rev-vdW-DF2 gives an ordered monolayer of the amine C12H27N (R-NH2 → RNH2*, R = dodecyl) on clean RuO2(110) surface (3.4 molecules per nm², 2 per cell) (remark: this kind of calculation missed its lab check; r2SCAN+rVV10's magnetism here may be an artefact; without spin, though the layer may be magnetic) an adlayer thickness from the outermost atom of the uncoated surface to that of the adsorbates, disregarding hydrogen of 9.8 Å.
rev-vdW-DF2 predicts that an ordered monolayer of the carboxylic acid C7H6O2 (R-COOH → RCOO* + H*, R = phenyl, H* on a surface anion) on uncoated beta-Ga2O3(010) (4.37 molecules per nm², 3 per cell) (remark: this kind of calculation missed its lab check) has an adlayer thickness from the outermost atom of the uncoated surface to that of the adsorbates, disregarding hydrogen of 6.1 Å.